{"compound": "V2IrC (vanadium iridium carbide)", "space_group": "No. 194", "method": "DFT (r2SCAN)", "density of electronic states at εF [per eV per atom]": 0.62}
{"compound": "intermetallic CaScIn2", "space_group": "No. 123", "method": "DFT (r2SCAN)", "density of electronic states at εF [per eV per atom]": 0.29}